Computed values

We ran HSE06 on K substituting for Rb in RbCu2VS4 in Ama2 (1 in 4) and found that its cell parameter a is 7.515 angstrom, its b lattice parameter is 18.49 angstrom, its cell parameter along the c axis is 5.440 angstrom, its average nearest-neighbor distance at the 19-coordinate dopant site is 3.924 angstrom and its relative change in volume per atom is -0.777 %.
We ran r2SCAN+SOC on Al6CoLa in P4/mmm, #123 and found that its electronic density of states near the Fermi level (within about 0.4 eV) is 0.380 states/eV per atom.
When the (110) surface of BaAu2Si in I41/amd (5.6 Å film) is calculated with WC (remark: doubtful: it includes the strain energy of another functional's geometry), the surface energy per unit area is 0.71 J/m2.
When P substituting for N in CrMo2CN2 in P-6m2 (1 in 8) is calculated with GGA-PBEsol, the electronic density of states near the Fermi level (within about 0.4 eV) is 0.519 states/eV per atom, the spin polarization ratio near the Fermi energy is 10.51 %, the total magnetic moment per cell is 0.364 μB and the largest local spin magnetic moment μ_spin is 1.472 μB.